r2SCAN+rVV10 run on (2×1)-reconstructed Si(100) carrying one Cl on every dimer atom, etch step (*Si)2(*SiCl)Si• + IF5(g) → (*Si)2(*SiCl)SiF + IF4(g) (the dangling bond taking F from IF5), lateral cell area of 1.18 nm² finished: change in zero-point energy from the adsorbed state to the transition state = -0.05 eV, zero-point contribution to the energy of the transition state above the separated reactants = -0.04 eV, ΔZPE_ads (before reaction) = 0.01 eV, zero-point correction to ΔEr, non-interacting reactants to non-interacting products = -0.03 eV
r2SCAN+rVV10 run on Si₀.₅Ge₀.₅(100)-(2×1) with one H per dimer atom, etch step (*Si)2(*SiH)GeF + HF(g) + H2O(g) → (*Si)(*SiH)GeF2 + *SiH + H2O(g) (HF breaking the Ge-Si back bond, with H2O as the proton's relay), Ge site with initial d(Ge–F) = 1.76 Å and d(Ge–Si) = 2.40, 2.41, 2.45 Å, 1.22 nm² supercell (remark: one random arrangement of the alloy; other bonds change too) finished: change in zero-point energy from the adsorbed state to the transition state = -0.13 eV, zero-point contribution to the energy of the transition state above the separated reactants = 0.04 eV, zero-point correction to ΔEr, non-interacting reactants to non-interacting products = 0.01 eV
r2SCAN+rVV10 run on β-Si₃N₄(0001), surface coverage 6.0 NH₂ nm⁻² and 6.0 NH nm⁻², reaction N-Si(SiCl3)Cl2* + H → N-Si(SiCl3)Cl* + HCl (ligand's removal by a hydrogen atom; following N-H* + Si2Cl6 → N-Si(SiCl3)Cl2* + HCl; the grafted Si is bonded to one NH of the surface; SiCl3 = trichlorosilyl), 1.50 nm² slab cell finished: ΔE_ZPE of the intrinsic activation barrier (adsorbed state → TS) = 0.02 eV, zero-point vibrational contribution to the energy of the activated complex, relative to the separated reactants = 0.06 eV, zero-point vibrational energy (ZPVE) correction to the adsorption energy of the reactant before it reacts = 0.04 eV, change in the reaction energy on including ZPE, for separated reactants going to separated products = 0.13 eV
r2SCAN+rVV10 run on OH-terminated α-cristobalite SiO₂(101), 4.9 single SiOH/nm², reaction O-Mo(NtBu)2(NMe2)* + H2S → O-Mo(NtBu)2(SH)* + HNMe2 (co-reactant's ligand exchange; following O-H* + Mo(NtBu)2(NMe2)2 → O-Mo(NtBu)2(NMe2)* + HNMe2; the grafted Mo is bonded to one O of the surface), 1.63 nm² slab cell finished: zero-point correction to the activation barrier (from an intermediate) = 0.02 eV, zero-point vibrational contribution to the energy of the activated complex, relative to the separated reactants = 0.02 eV, zero-point vibrational energy (ZPVE) correction to the adsorption energy of the reactant before it reacts = 0.07 eV, change in the reaction energy on including ZPE, for separated reactants going to separated products = 0.12 eV
r2SCAN+rVV10 run on H-covered Ge(110) with one adatom bound to each topmost Ge, etch step (*Ge)(*GeH)2GeF + HF(g) + HF(g) → (*Ge)(*GeH)GeF2 + *GeH2 + HF(g) (HF breaking the Ge-Ge chain bond, with a second HF as the proton's relay), periodic slab with a lateral area of 1.36 nm² finished: vibrational zero-point correction to ΔE‡ with respect to the pre-reaction adsorption complex = -0.18 eV, zero-point energy difference, transition state minus isolated reactants = -0.02 eV, ZPE correction to the coadsorption energy of both molecules before reaction = 0.16 eV, ZPVE term in ΔEr (sep. reactants → sep. products) = 0.01 eV
r2SCAN+rVV10 run on Ru(0001) whose terrace holds 4.0 F atoms per nm², etch step *RuO + *F → RuOF(g) (the Ru is an adatom, and takes F from the terrace), lateral cell area of 1.01 nm² (remark: a structure isn't fully relaxed) finished: ZPE correction to the activation energy = -0.02 eV
r2SCAN+rVV10 run on H-precovered 4H-SiC(000-1) surface with bilayer steps, bare only where the reaction needs open sites, reaction H(g) + CH3* → CH2* + H2(g) (abstraction by a radical) at a surface Si atom at a step's edge, neighbouring Si site occupied by H, cell area 2.62 nm² finished: ΔE_ZPE of the intrinsic activation barrier (adsorbed state → TS) = -0.08 eV, zero-point vibrational contribution to the energy of the activated complex, relative to the separated reactants = -0.06 eV, zero-point vibrational energy (ZPVE) correction to the adsorption energy of the reactant before it reacts = 0.03 eV, change in the reaction energy on including ZPE, for separated reactants going to separated products = -0.09 eV
r2SCAN+rVV10 run on biaxially strained (−3.0%) clean Si(001)-(2×1), reaction In (adatom) + Si (top layer) → In (top layer) + Si (adatom) (an adatom's exchange into the top layer), 2.22 nm² slab cell finished: zero-point energy correction to the activation energy = -0.04 eV, ZPE(final state) − ZPE(initial state) = -0.01 eV
r2SCAN+rVV10 run on fluorinated beta-Ga₂O₃(010), 11.6 F/nm², ligand transfer F* + Al(C2H5)3 → C2H5* + AlF(C2H5)2, which hands C2H5 to a top Ga atom (originally bonded to 3 F and 2 O), lateral cell area of 1.37 nm² (remark: a ligand has nearly transferred in the adsorbed state; the saddle may be that of another motion; the surface is metastable, as it has a lower form) finished: change in zero-point energy from the adsorbed state to the transition state = 0.01 eV
r2SCAN+rVV10 run on otherwise unpassivated GaN(10-10) surface, reaction C2H5* → H* + C2H4(g) (β-hydride elimination; the group's β H atom goes to a surface Ga atom that is two bonds from its site) at two bonded surface atoms (Ga-C2H5 and N-H), 1.32 nm² slab cell finished: zero-point energy correction to the activation energy = -0.15 eV, zero-point vibrational contribution to the energy of reaction to the separated products = -0.20 eV
r2SCAN+rVV10 run on RuAl(110) with 1.0 Cl per square nanometre adsorbed on its terrace, etch step *AlCl2 + *Cl → AlCl3(g) (the Al is an adatom, and takes Cl from the terrace), lateral cell area of 1.00 nm² (remark: r2SCAN+rVV10's magnetism here may be an artefact) finished: ZPE correction to the activation energy = -0.01 eV, ΔZPE for the step to the separated products = -0.02 eV
r2SCAN+rVV10 run on bare Pt(111), etch step NF3(g) → F (on 1 Pt) + NF2 (on 1 Pt) (NF3 breaking its N-F bond), 1.07 nm² cell (remark: its electronic state is in doubt) finished: change in zero-point energy from the adsorbed state to the transition state = -0.04 eV, zero-point contribution to the energy of the transition state above the separated reactants = -0.02 eV, ΔZPE_ads (before reaction) = 0.02 eV, zero-point energy correction to the reaction energy, from separated reactants to product = -0.02 eV